formula	space group	system	functional	remark	result
elementary step CH$_3$N(CH$_2$)CH$_2$O* + * → CH$_3$N(CH$_2$)CHO* + H* on Cu(111)	-	-	harmonic transition-state theory on r²SCAN+rVV10//rev-vdW-DF2	the same calculation in rev-vdW-DF2 missed its lab check on barriers	base-10 logarithm of the forward reaction rate constant in s⁻¹ at 200 °C 7.9; base-10 logarithm of the forward reaction rate constant in s⁻¹ at 300 °C 8.9; base-10 logarithm of the forward reaction rate constant in s⁻¹ at 400 °C 9.6; log10 of the reverse rate constant in s⁻¹ at 300 °C, per site at unit coverages 5.5
gaseous MnH	-	name: manganese monohydride	r²SCAN-D4//ωB97X-D3(BJ)	not checked against measurements; a ground state's spin is unsure	first vertical ionization energy 7.17 eV; adiabatic IP 7.08 eV; electron affinity at the fixed neutral geometry 0.71 eV; AEA 0.72 eV
Si$_{40}$C$_{44}$H$_{60}$ model of a-SiC:H at 42 at% H	-	one N2 molecule, lowest-energy interstitial site of one cell, centre 2.27 Å from the nearest pristine host atom, shortest contact with the host N···H 2.29 Å, static configuration	r²SCAN+rVV10	the glass is a bond-switching model	net AIM charge on the molecule -0.07 e; molecular bond distance d$_{mol}$ 1.114 angstrom; maximum host-atom displacement 0.16 angstrom; strain energy stored in the glass 0.06 eV
H$_2$O$_2$ + SiH(OH)$_2$(SiH$_3$) reaction yielding H$_2$O + SiH(OH)$_2$(OSiH$_3$) in water	-	in pure water, 1 M undissociated molecules, continuum solvation only	ωB97M-V/SMD//B3LYP-D4	checked against only a few measurements	Δ$_r$G(25 °C) -549.2 kJ mol⁻¹; electronic energy difference ΔE$_{el}$ (products minus reactants) -567.7 kJ mol⁻¹
gas-phase dissociation Bi(OMe)2 → Bi(OMe) + OCH3	-	-	ωB97M-V//ωB97X-D3(BJ)	not checked against measurements	bond dissociation energy (BDE) at 0 K 2.18 eV
gaseous MoCl(CO)5	-	name: pentacarbonylchloromolybdenum	ωB97X-D3(BJ)	-	charge on the Mo atom from Hirshfeld population analysis (HPA) 0.29 e; charge on the Cl atom from Hirshfeld population analysis (HPA) -0.31 e; lowest Hirshfeld charge on any carbonyl ligand -0.06 e; most positive Hirshfeld charge on a single CO ligand 0.02 e; Hirshfeld spin on Mo 0.60; Hirshfeld spin on Cl 0.12
the gas-phase dissociative ionization e⁻ + SnCl3(NiPr2) → SnCl3⁺ + NiPr2 + 2 e⁻	-	-	B2GP-PLYP-D3(BJ)//ωB97X-D3(BJ)	not checked against measurements	thermodynamic threshold (T = 0 K) 11.29 eV
Nb	Im-3m	free-standing 0.57 nm diameter [111] nanowire, 4 atoms per repeat	PBEsol on rescaled r²SCAN geometries	this method missed its lab check on elements' work functions	Φ 3.85 eV